Simulation summary

Calculations on the (101) surface of Ag3Cu7 in P4/mmm (5.6 Å film) with r2SCAN meta-GGA yield an electron work function of 4.37 eV.
With r2SCAN meta-GGA, we obtain for the (010) surface plane of HfTiV₂O₈ in Cmmm, orthorhombic (film 9.9 angstroms in thickness) an electron work function of 5.27 eV.